Computed values

| formula | system | theory | remark | result |
|---|---|---|---|---|
| tetragonal tin monoxide | Y-for-Sn substitution complexed with interstitial H, net charge 0 e | r2SCAN meta-GGA | such values missed their lab check | initial-state O 1s BE shift vs. the perfect crystal (avg. of 4 atoms, 2.9 Å from defect center) -0.11 eV; initial-state O 1s BE shift vs. the perfect crystal (avg. of 4 atoms, 3.5 Å from defect center) 0.03 eV |
| monoclinic hafnium oxide | La-for-Hf substitution complexed with interstitial F, net charge -2 e | r2SCAN meta-GGA | such values missed their lab check | initial-state O 1s core-level shift ΔEB with respect to the perfect crystal for the atom at 2.0 Å from the defect centre -1.05 eV; initial-state O 1s core-level shift ΔEB with respect to the perfect crystal for the atom at 2.1 Å from the defect centre -0.83 eV; initial-state O 1s BE shift vs. pristine bulk (one atom at 2.7 Å from the defect center, lower-valued of 2 distinct environments there) -0.63 eV; O 1s BE shift vs. defect-free bulk in the initial-state approximation (single atom 2.7 Å from the defect centre, higher-valued of 2 environments at this distance) -0.52 eV; initial-state O 1s BE shift vs. pristine bulk (one atom at 2.9 Å from the defect center, lower-valued of 2 distinct environments there) -0.52 eV; O 1s BE shift vs. defect-free bulk in the initial-state approximation (single atom 2.9 Å from the defect centre, higher-valued of 2 environments at this distance) -0.25 eV |